DFT results

At the rVV10 level, monoclinic C5H5ClIAs (P21/m, No. 11) (under 3 GPa pressure) (remark: doubtful: the cell isn't fully relaxed) shows a computed band gap of 2.10 eV.

At the MN12-SX level, C6H3F3 (C2/c) (at 2 GPa) shows a computed band gap of 5.45 eV.

At the evGW@r2SCAN level, orthorhombic magnesium beryllium nickel sulfide (Mg5BeNiS8) (Immm, No. 71) shows a computed band gap of 2.27 eV.

According to LAK, orthorhombic scandium bismuth selenide (Sc4BiSe3) (Pmmm, No. 47) (+2.4% [010] uniaxial strain, lateral dimensions fixed) has a computed band gap of 0.00 eV.

According to HSE06, trigonal intermetallic NiAgPd2Au2 (P3m1, No. 156) has a computed band gap of 0.00 eV.

According to r2SCAN, rhombohedral HLaO (R-3m, No. 166) has a computed band gap of 3.41 eV.

According to HSE06, tetragonal strontium manganese silver phosphide (SrMnAgP) (P4/nmm, No. 129) has a computed band gap of 0.00 eV.

At the evGW0@r2SCAN level, orthorhombic tin aluminum oxide (SnAl2O4) (Cmcm, No. 63) shows a computed band gap of 3.07 eV.

According to HSE06, hexagonal zirconium chromium antimonide (Zr6CrSb2) (P-62m, No. 189) (-1.5% [1-100] uniaxial strain, lateral dimensions fixed) has a computed band gap of 0.00 eV.

At the PBEsol+D3(BJ) level, tetragonal CH4N2Se (P4/nmm, No. 129) (under 0.5 GPa pressure) shows a computed band gap of 3.69 eV.

According to HSE06, epsilon-niobium(III) nitride (under 1.5 GPa pressure) has a computed band gap of 0.00 eV. In experiments on NbN (phase not stated) at ambient pressure, the band gap is 0 eV (a metal, no gap).

At the HSE06 level, hexagonal intermetallic LaYNi4Ga2 (P-6m2, No. 187) (+3.6% biaxial strain parallel to (0001), zero out-of-plane strain) shows a computed band gap of 0.00 eV.

According to WC, monoclinic lead tin zinc selenide (Pb2SnZnSe4) (Pm, No. 6) (at the lattice parameters of Pb2SnZnS4) has a computed band gap of 0.64 eV.

According to HSE06, monoclinic lutetium scandium aluminum oxide (Lu2ScAlO6) (C2/m, No. 12) (-3% [010] uniaxial strain) has a computed band gap of 5.47 eV.

According to HSE06, orthorhombic ordered Mg0.5Cd0.5Te (Amm2, No. 38) (+1% [010] uniaxial strain) has a computed band gap of 2.17 eV.

According to HSE06, monoclinic CInSSc (P2/m, No. 10) (+0.5% [001] uniaxial strain) has a computed band gap of 0.00 eV.

At the HSEsol level, tetragonal Br2Fe2O4Sr3 (I4/mmm, No. 139) (remark: doubtful: the run may have ended in a false, metastable or unconverged electronic or spin state) shows a computed band gap of 0.00 eV.

At the PBEsol level, Mn3CoNi4 (P4/mmm) shows a computed band gap of 0.00 eV.

At the HSE06 level, Zr3TaNb8 (R3m) (+1% biaxial strain in the (10-10) plane) shows a computed band gap of 0.00 eV.

At the HSE06 level, rhombohedral indium gallium magnesium oxide (InGaMgO4) (R3m, No. 160) shows a computed band gap of 3.71 eV.

At the HSE06 level, orthorhombic indium bismuth selenide (In2BiSe) (Imma, No. 74) shows a computed band gap of 0.00 eV.

At the PBEsol level, an atomically thin sheet of aluminum chloride oxide shows a computed band gap of 5.92 eV.

At the HSE06 level, tetragonal Ag5NO4Se (P4/nmm, No. 129) shows a computed band gap of 1.06 eV.

According to r2SCAN, trigonal Al2As2InN (P3m1, No. 156) has a computed band gap of 0.00 eV.